Calculations on the dissociation of adsorbed O₂ to 2 adsorbed O atoms on the Si termination of IrSi(011) (cell with b < a < c) with RPBE//rev-vdW-DF2 (remark: not checked against measurements) yield a ΔE_r (each adsorbed species calculated separately) of -2.13 eV.

With RPBE-D3//r²SCAN+rVV10, we obtain for atomic H adsorbed on fluorinated monoclinic ZrO2(-111), with 18.0 F per nm² (adsorbate density 0.75 nm^-2) (remark: not checked against measurements; the surface is metastable, as it has a lower form; a bond of the surface opens) an adsorption energy E_ads (negative = exothermic) of -1.10 eV and an E_ad referenced to 0.5 H₂ of 1.19 eV.

Calculations on the aqueous equilibrium [Pd(H2O)4]²⁺ + C2H2N3⁻ ⇌ [Pd(C2H3N3)(OH)(H2O)2]⁺ + H2O (ligand, in any protonation state: 1,2,4-triazole) with r²SCAN-D4/SMD//B3LYP-D4 with 12 explicit outer waters (remark: the same calculation in ωB97M-V/SMD missed its lab check; the method's mean absolute error on like measurements is 1.9 log units; a structure keeps a stray imaginary mode) yield a base-10 logarithm of the binding constant K at 25 °C of 14.8.

With r²SCAN on HSE06 geometries, we obtain for a pair made of Pt at a substitutional site and a F interstitial defect in diamond cubic silicon (charge 0, spin 1/2, about Cs symmetry, nucleus: Pt with 4 Si at 2.25 to 2.35 Å, part of the defect and with the most spin) (remark: sensitive to the k-mesh) a net unpaired spin inside the atomic Voronoi polyhedron of 0.188 electrons.

With rev-vdW-DF2, we obtain for a layer of surface-bound SiH on (021)-oriented ZrSi₂ with silicon termination (unit cell with c < a < b) (in-plane cell area 0.92 nm²) a work function Φ at 1.1 nm⁻² of 4.78 eV, an average Bader charge per adsorbate at a coverage of 1.1 nm⁻² of -0.32 e, a work function Φ at 6.6 nm⁻² of 4.39 eV, an average Bader charge per adsorbate at a coverage of 6.6 nm⁻² of -0.16 e, a work function Φ at 8.7 nm⁻² of 4.41 eV and an average Bader charge per adsorbate at a coverage of 8.7 nm⁻² of -0.13 e.

With r2SCAN, we obtain for an In atom (bonded to 5 O; 3.64 Å from the defect) at an O vacancy holding one H (charge +1; as H on metal; the missing O was bonded to 1 In, 1 Ga and 2 Zn; nearest metals Ga at 1.9 Å, In at 2.2 Å, Zn at 2.3 Å, Zn at 2.5 Å and Zn at 3.6 Å) in a-InGaZnO₄ obtained at a quenching rate of 270 K ps⁻¹ (remark: such values missed their lab check, which had only other elements; a learned potential made the glass; includes a lasting rearrangement of the glass; the sign means little, as η is near 1) a C_Q (e²qQ/h) of ¹¹⁵In of -175 MHz and a quadrupole asymmetry parameter η of 0.99.

Calculations on the gas-phase dissociation TeH(NEtMe) → Te(NEtMe) + H with r²SCAN-D4//ωB97X-D3(BJ) (remark: not checked against measurements) yield a ΔE_diss(0 K) of 2.41 eV.

With HSE06, we obtain for HfO₂:Ti (12.5 cat%) in the monoclinic P21/c phase (fully relaxed Hf₂₈Ti₄O₆₄ supercell, one special quasi-random structure) (remark: not checked against measurements) a shortest lattice parameter of the pseudocubic cell of 5.087 Å, a second-longest pseudocubic lattice parameter of 5.139 Å and a longest pseudocubic lattice parameter of 5.279 Å.

With a mean-field microkinetic model on optB88-vdW//rev-vdW-DF2 (worse than guessing on published processes), we obtain for thermal ALD of TaSi2 on Si-terminated TaSi2(10-12) from TaCp(CO)4, then Si2Cl6, then H2 (doses: 10 Pa for 2 s then 100 Pa for 10 s then 100 Pa for 10 s, with 5 s purges) (remark: this model missed its lab check; the model has no sink for the precursor's carbon, so any that stays limits growth; saturation is unsure, as dense layers rebuild the surface; no growth of TaSi2, with solid SiC favoured; that may be false, as this functional puts deposition too far uphill) a net areal density of Si atoms added per cycle at 100 °C of 0.00 atoms/nm², a net areal density of Ta atoms added per cycle at 100 °C of 0.00 atoms/nm², a net areal density of Si atoms added per cycle at 300 °C of 0.00 atoms/nm² and a net areal density of Ta atoms added per cycle at 300 °C of 0.00 atoms/nm².

With ωB97M-V//r²SCAN+rVV10, we obtain for the reaction N-H* + Mo(NtBu)2(NMe2)2 → N-Mo(NtBu)2(NMe2)* + HNMe2 (Mo(NtBu)2(NMe2)2 = bis(tert-butylimido)bis(dimethylamido)molybdenum) at a full inhibitor layer of acetic acid (bound by AcOH + NH2* → C2H3O2* + NH3; 4.3 per nm²), less one molecule per cell, on a-Si₃N₄ with 4.3 NH₂/nm² and 4.3 NH/nm² (A = 1.16 nm² per cell) (remark: not checked against measurements; its edge-sharing tetrahedra may be unusually reactive; one patch of a glass that a learned potential made; the slab has a lower form) an adsorbed-product state energy with respect to the isolated reactants of 0.05 eV.

With r²SCAN-D4//ωB97X-D3(BJ), we obtain for gaseous Rh(NH2) (name: amidorhodium) (remark: not checked against measurements) an IP_vert of 7.40 eV, an adiabatic ionisation energy of 7.42 eV, a vertical electron affinity of 0.79 eV and an electron affinity (adiabatic) of 0.86 eV.

Calculations on the gas-phase reaction Ga(NEtMe)3 + HF → GaF(NEtMe)2 + HNEtMe with transition-state theory on PBE0-D3(BJ) (remark: not checked against measurements; the reactants first form a complex; the barrier from the reactants' complex may be much higher) yield a base-10 logarithm of the per-molecule reaction rate in s⁻¹ at 300 °C and p(co-reactant) = 100 Pa of 6.7 and a base-10 logarithm of the per-molecule reaction rate in s⁻¹ at 400 °C and p(co-reactant) = 100 Pa of 6.0.